## the gas-phase ligand exchange AlH(CH3)2 + SiH4 → AlH2(CH3) + SiH3CH3
PBE0-D3(BJ)//ωB97X-D3(BJ) results
remark: not checked against measurements
ΔH_rxn at 298 K: 3.2 kJ mol⁻¹

## CHCCHCO(ads) on RuAl(110) with Al/Ru termination
rev-vdW-DF2 results
remark: this method missed its lab check
adsorption energy (negative values indicate binding): -4.32 eV
formation energy referenced to gas-phase CH4, H2O and H2: 4.26 eV

## amorphous HfO2 with 6.7 OH per nm², band of the Hf-Cl stretch of Cl bonded to Hf (mixed with the antisymmetric Hf-O stretch of OH bonded to two Hf; Hf-O stretch of OH bonded to two Hf; 2 modes per cell) at the reacting site before the step O-H* + O-HfCl3* → (O)2HfCl2* + HCl (earlier: HfCl4 binds at O-H and loses Cl as HCl), 1.2 nm² cell
r2SCAN+rVV10 results
remark: such values missed their lab check in r2SCAN+rVV10; one small patch, and a learned potential made the glass; less sure, as it couples to atoms that were held
lowest harmonic normal-mode frequency within the band: 367 cm⁻¹
highest harmonic frequency in the band: 373 cm⁻¹

## adsorbed layer of O atoms on Al-terminated NiAl(100), slab cell with a surface area of 1.0 nm²
rev-vdW-DF2 results
remark: lies above a mixture of thinner and denser layers in rev-vdW-DF2
Φ at 4.0 adsorbates per nm²: 5.12 eV
mean Bader partial charge summed over each adsorbate, at 4.0 adsorbates per square nanometer: -1.61 e

## gas-phase protolytic ligand exchange between WBr5 and HN(CH3)2 forming W(N(CH3)2)Br4 and HBr
r2SCAN-D4//ωB97X-D3(BJ) results
remark: the same calculation in ωB97M-V missed its lab check on transition metals' reaction enthalpies; strong spin-orbit coupling is left out
ΔH_rxn at 298 K: -27.5 kJ mol⁻¹

## hydroxylated β-Ga2O3(010), with 5.8 terminal OH and 5.8 bridging OH per nm², Cl atom (in Cl5Si2; bonded to Si; one of 4 alike) of the adsorbed product of the step O-H* + Si2Cl6 → O-Si(SiCl3)Cl2* + HCl (SiCl3 = trichlorosilyl), coverage 0.73 per nm²
HSE06 ΔSCF on r2SCAN+rVV10 geometries results
remark: its lab check passed, but had no case like this; the product may have lower forms
BE(Cl 2p3/2) relative to E_vac of the surface prior to adsorption (single-line experimental calibration): 205.01 eV

## amorphous GeO2, one H2O molecule, at one cell's bottleneck, in a ring of 9 Ge and 9 O atoms, centred 2.26 Å from the nearest atom of the undisturbed glass, closest contact H to O 1.86 Å, at the transition state
r2SCAN+rVV10 results
remark: a learned potential made the glass; a lower path may be missing
net Bader charge on the molecule: 0.01 e
length of the molecule's longest bond: 0.974 Å
largest shift in position of a host atom: 0.37 Å
E_strain (glass): 0.29 eV

## amorphous Ga-Zn-O with Ga:Zn = 5:1, H atom (neighbours Ga at 1.55 Å (which has 3 O); nearest O at 2.47 and 2.66 Å) at an O vacancy holding one H (charge +1; as H on metal; the missing O was bonded to 3 Ga; nearest metals Ga at 1.8 Å, Ga at 2.1 Å, Ga at 2.9 Å, Ga at 3.1 Å and Ga at 3.7 Å)
r²SCAN results
remark: such values missed their lab check, which had only other elements; a learned potential made the glass; includes a lasting rearrangement of the glass
²H C_Q: 0.075 MHz
asymmetry parameter η of the electric field gradient tensor: 0.06

## COOH adsorbed on Ru(10-15) precovered with 1.8 acac per nm², 1.69 nm² cell, acac: acetylacetonate
r2SCAN+rVV10//rev-vdW-DF2 results
remark: the same calculation in rev-vdW-DF2 missed its lab check on clean surfaces; the clean surface's cell may differ in width
E_ads − E_ads(clean surface), positive if weaker: -0.49 eV

## the gas-phase ion-pair formation e⁻ + Mo(NtBu)(NH2) → Mo(NtBu)⁺ + NH2⁻ + e⁻
CCSD(T)//ωB97X-D3(BJ) results
remark: not checked against measurements
thermochemical reaction threshold ΔE(0 K): 9.25 eV

## the reaction cyclo[CCH(O)CH2CH2CCHCH2CH2]* + O* → cyclo[CCH(O)CH2CH2CCHCHCH2]* + OH* on Rh(100)
rev-vdW-DF2 results
remark: a lower path, on which other bonds change too, may exist
transition-state C–H bond length for the bond being broken: 1.31 Å
H···O distance in the TS geometry (bond making): 1.38 Å
absolute value of the transition-state imaginary frequency, frozen slab: 1256 cm⁻¹
total net Bader charge of the adsorbed species in the TS geometry: -1.27 e
zero-point vibrational energy correction to the forward reaction barrier: -0.13 eV

## pristine In0.5Ga0.5As(110), surface In atom (bonded to 3 As, and to 2 O of the adsorbate; 2.4 Å below the adsorbate-free surface's top heavy atom) beside intact adsorbed RuO4, areal coverage of 0.69 per square nanometer
r2SCAN ΔSCF on r2SCAN+rVV10 geometries results
remark: its lab check passed, but had no case like this; the alloy is an ordered stand-in; its calibration, in a metal, may not carry over; a bond of the surface opens
BE(In 3d5/2) relative to E_vac of the surface prior to adsorption (single-line experimental calibration): 449.02 eV

## α-cristobalite SiO2(101) with 4.9 single silanols per nm², reaction O-AlH2(NMe3)* + NH3 → O-AlH(NH2)(NMe3)* + H2 (co-reactant's ligand exchange; following O-H* + AlH3(NMe3) → O-AlH2(NMe3)* + H2; the grafted Al is bonded to one O of the surface), 1.63 nm² cell
r2SCAN+rVV10 results
remark: this method missed its lab check on barriers; a barrierless path may exist
barrier height ΔE‡ referenced to the adsorbed reactant state: 0.47 eV
relative energy of the TS (separated reactants = 0): -0.26 eV
E(TS) − E(adsorbed products): 0.80 eV

## hafnon (HfSiO4), Fe_Hf center, +1 charge state, S = 7/2, symmetry close to C1
HSE results
net spin magnetization summed over all Fe sites: 4.34 electrons
net spin magnetization summed over all Hf sites: -0.01 electrons
net spin magnetization summed over all O sites: 2.66 electrons
net spin magnetization summed over all Si sites: 0.01 electrons

## solid C12H28GeN2S2Se (SMILES CN(C)CC(C)(C)[S][Ge]1([Se-])[S]C(C)(C)C[N+]1(C)C), molecular solid crystallizing in P21/c, primitive cell containing 4 formula units
rev-vdW-DF2 results
mass per unit volume: 1.611 g cm⁻³
length of the crystallographic unique axis: 19.080 Å

## adsorbate-free CoSi2(111) cut to expose an intact Si-Co-Si sandwich layer, N atom (in C8H24N4Ta; bonded to 2 C and Ta; one of 3 alike) of reacted Ta(NMe2)5 (split into C8H24N4Ta (on Co and Si) and C2H6N (on Si)), areal coverage of 0.91 per square nanometer
PBEsol ΔSCF on r2SCAN+rVV10 geometries results
remark: not checked against measurements; other products may be lower
core-level N 1s binding-energy shift (relative to N bonded to 2 C and Ta in gaseous Ta(NMe2)5, a mean over 5 such atoms, after adding the adsorbate-free surface's work function): 0.36 eV

## Ir(cyclo-CCHCHCHCH)(C2H4)2* → Ir(C2H4)2* + cyclo-CCHCHCHCH* on Ir(211)
harmonic transition-state theory on rev-vdW-DF2 results
remark: this method missed its lab check on barriers; an adsorbate's ring lies on the surface, and has nearly left its metal; the barrier may be too low, as DFT didn't follow the whole path
lg(k_fwd/s⁻¹) at 200 °C: 5.7
lg(k_fwd/s⁻¹) at 300 °C: 6.9
lg(k_fwd/s⁻¹) at 400 °C: 7.7

## A-type La2O3, O_i-Hf_La pair, charge 0, spin 1/2, about Cs symmetry, nucleus: O with 1 O at 2.13 Å and 5 La at 2.42 to 2.97 Å, with the most spin
HSE results
remark: this charge is never the stable one
PAW-sphere p spin population of the atom: 0.418 electrons

## GaP, Cl_P center, total magnetic moment 1 μB for q = +1 and 0 μB for q = 0
HSE results
remark: one charge is never the lowest (negative U)
ε(0/+1) − Ev: 1.46 eV
Ec − ε(0/+1): 0.80 eV

## Al2O3 on InGaZnO4 (both amorphous), Al atom (bonded to 3 O at 1.75 to 1.78 Å and 1 N at 1.84 Å; bonded to the added N; 1.7 Å into the amorphous Al2O3 from the interface) at an O vacancy with 2 N in place of 2 O beside it (charge +2; 0.6 Å into the amorphous Al2O3 from the interface) in a stack
HSE06 ΔSCF results
remark: atoms' shifts narrowly missed their lab check; one small model of the interface; includes a wider rearrangement of the stack; an unsure alignment; atoms move off their sites; the frozen core made Al's shifts 12% off in test molecules
XPS binding-energy shift of Al 2p from the same atom's defect-free value: -0.14 eV

## CH2CHCHCH2(a) → CH2CHCHCH(a) + H(a) on the Al-terminated (10-11) face of Ni2Al3
r2SCAN+rVV10//rev-vdW-DF2 results
remark: not checked against measurements
ΔE of reaction with adsorbates at infinite separation: 0.48 eV

## 3C-SiC (F-43m, no. 216), Sn_C center, q = +3, S = 3/2, without phonon–carrier scattering, n_def = 1×10²⁰ cm⁻³
r2SCAN + T-matrix and Boltzmann transport results
remark: this method missed its lab check on dopants that give free carriers; the defect's scattering is probably a little low; leaves out scattering by the defect's spin or reorientation; may not be converged in the phonon mesh
phonon thermal conductivity at room temperature with defect-induced force-constant changes but no mass difference: 254 W/(m K)

## ZnO, Pb_Zn center, charge +1, spin 1/2, about C3v symmetry, nucleus: O with 3 Zn at 2.00 to 2.01 Å and 1 Pb at 2.19 Å, 2.19 Å from the atom with the most spin, mean of 4 alike
HSE results
¹⁷O A_iso: -87.0 MHz
¹⁷O anisotropic HFCC A_aniso (A∥ = A_iso + 2A_aniso): -27.7 MHz
¹⁷O NQCC: -2.06 MHz
ηQ: 0.09
net unpaired spin inside the atomic Voronoi polyhedron: 0.164 electrons
integrated s spin density inside the atomic PAW sphere: 0.011 electrons

## amorphous In-Zn-O with In:Zn = 1:2, O atom (bonded to 2 In and 1 Zn; to 3 In and 1 Zn without the defect; 3.85 Å from the defect) at interstitial H (charge +1; as a hydroxyl; nearest metals Zn at 2.4 Å, Zn at 2.5 Å, Zn at 2.5 Å, In at 2.6 Å and Zn at 2.6 Å)
HSE06 on r2SCAN geometries results
remark: such values missed their lab check; a learned potential made the glass; the sign means little, as η is near 1
nuclear quadrupole coupling constant C_Q of ¹⁷O: 2.29 MHz

## amorphous Ga-Zn oxide (Ga:Zn = 1:5), O atom (neighbours Ga at 1.92 Å (which has 3 O), Zn at 1.92 Å (4 O), Zn at 2.11 Å (4 O), Zn at 2.16 Å (5 O); 2.72 Å from the defect) at an O vacancy holding one H (charge -1; as H on metal; the missing O was bonded to 1 Ga and 2 Zn; nearest metals Ga at 1.5 Å, Zn at 1.5 Å, Zn at 1.9 Å, Zn at 3.1 Å and Zn at 3.2 Å)
r²SCAN results
remark: such values missed their lab check; a learned potential made the glass; it may ionize in a larger cell; metals trap two of the electrons, and in HSE06 such forms are almost never as stable as charge +1
nuclear quadrupole coupling constant C_Q of ¹⁷O: 2.04 MHz
asymmetry parameter η of the electric field gradient tensor: 0.57

## Zn_Al defect near the interface between amorphous Al2O3 and the amorphous InGa3Zn2O8 beneath it, z = 0.7 Å into a-Al2O3 (z = 0 at interface 1), bonding neighbors: 6 O
HSE results
remark: one site in one model; the glass itself may hold the carrier; this method missed its lab check
vertical charge transition level above the VBM of amorphous InGa3Zn2O8 (charge 0 → -1): 2.34 eV
energy gained by relaxing the defect in charge state -1 from the geometry of charge state 0: 1.73 eV
configuration-coordinate difference ΔQ between the 0 and -1 charge states: 3.6 amu^½ Å

## amorphous InGaZnO4 (cooled at 3 K/ps), O atom (neighbours Zn at 2.02 Å (which has 4 O), In at 2.07 Å (6 O), Zn at 2.10 Å (5 O), In at 2.12 Å (5 O)), defect-free, quenched sample 6, 1 eV broadening, energy scale calibrated to ZnO's measured peak
r2SCAN with half a core hole results
remark: such values missed their lab check; a learned potential made the glass
O K-edge XANES onset energy at σ = 0.25 Mb: 531.31 eV
spectral centroid Ec of the oxygen K-edge absorption in the range 528 to 548 eV: 539.17 eV
X-ray absorption peak energy Ep (O K edge, 1st of 4 peaks): 534.0 eV
energy of the 2nd of 4 maxima in the oxygen K-edge X-ray absorption spectrum: 536.0 eV
energy of the 3rd of 4 absorption maxima at the oxygen K edge: 541.8 eV
E_peak (O K-edge XAS, peak 4 of 4): 543.9 eV

## amorphous In-Ga-O with In:Ga = 2:1, O atom (neighbours Ga at 1.92 Å (which has 4 O), In at 2.23 Å (6 O), In at 2.27 Å (5 O), In at 2.40 Å (6 O); 2.77 Å from the defect) at an O vacancy holding one H (charge +1; as H on metal; the missing O was bonded to 1 In and 2 Ga; nearest metals Ga at 1.9 Å, Ga at 2.5 Å, In at 2.6 Å, In at 2.9 Å and Ga at 3.6 Å)
r2SCAN ΔSCF results
remark: not checked against measurements; a learned potential made the glass; without the cell's charged background, about 0.2 eV higher per unit of positive charge
O 1s core-level shift (CLS) from the mean O binding energy in the pristine film: 0.67 eV

## a parallel bilayer of H-WTe2 on GaS in AbbA CaC stacking, sites lettered from the bottom, anions in capitals, strained to a common lattice
rev-vdW-DF2 results
remark: not checked against measurements
valence band edge referenced to the upper vacuum level: -4.961 eV
energy of the conduction band bottom with the top-side vacuum level set to zero: -3.926 eV

## the reaction Si3H8* → SiH3SiH2* + SiH3* on Co/Si-terminated CoSi(100) precovered with 2.6 acac per nm², 1.56 nm² cell, acac: acetylacetonate
optB88-vdW//rev-vdW-DF2 results
remark: the same calculation in rev-vdW-DF2 missed its lab check on clean surfaces' barriers; the clean surface's cell may differ in width
ETS(covered) − ETS(clean), both relative to the gas phase: 2.40 eV

## the reaction SiH3Cl* → SiH2Cl* + H* on Si-terminated tetragonal MoSi2(112) precovered with 1.8 C6H6 per nm², 1.65 nm² cell
harmonic transition-state theory on optB88-vdW//rev-vdW-DF2 results
remark: the same calculation in rev-vdW-DF2 missed its lab check on clean surfaces' barriers; an adsorbed state may be short-lived; DFT didn't follow the whole path
log10 of the backward rate constant in site⁻¹ s⁻¹ at 300 °C and unit coverages: 3.4

## W/o-ZrO2/W stack in short circuit ((001)-oriented Pca2_1 film, (110)-oriented metal), 8 cation planes thick, bcc W strained to fit the film, abrupt single-domain model, polarization counted from cubic fluorite, with 1 O added for each outermost cation at its top interface, polarized away from the top interface, planes counted from the interface that the polarization points away from
r2SCAN+rVV10 results
remark: not checked against measurements
PDOS of cation plane 1 at the Fermi level: 0.034 per eV per cation
PDOS of cation plane 2 at the Fermi level: 0.0018 per eV per cation
PDOS of cation plane 3 at the Fermi level: 0.00014 per eV per cation
PDOS of cation plane 4 at the Fermi level: 1.2e-05 per eV per cation
PDOS of cation plane 5 at the Fermi level: 4.4e-05 per eV per cation
PDOS of cation plane 6 at the Fermi level: 0.00056 per eV per cation